{"formula": "4H-carborundum", "case": "Ga_Si–Hᵢ complex, 4H polytype, charge -1, spin 1/2, on the quasi-cubic site of Si, about Cs symmetry, nucleus: Si with 4 C at 1.87 to 1.91 Å and 1 H at 1.95 Å, 1.95 Å from the atom with the most spin, mean of 2 alike", "xc": "PBEsol on HSE06 geometries", "remark": "this charge is never the stable one", "spin density integrated over the atom's Voronoi cell [electrons]": 0.019}
{"formula": "ferroelectric orthorhombic hafnium(IV) oxide", "case": "Sr_Hf–Y_Hf complex, charge 0, spin 1/2, about C1 symmetry, nucleus: Y with 8 O at 2.10 to 2.53 Å, part of the defect, 4.34 Å from the atom with the most spin", "xc": "HSE06", "remark": "a lower, rearranged state exists; the electron may be partly the host's own", "spin density integrated over the atom's Voronoi cell [electrons]": 0.001, "p-orbital spin population in the atom's PAW sphere [electrons]": 0.001}